Calculated properties

1. La2NiCu (Amm2): DFT (PBEsol) (remark: without LO-TO splitting) maximum zone-center phonon frequency (no LO-TO splitting) 152 cm^-1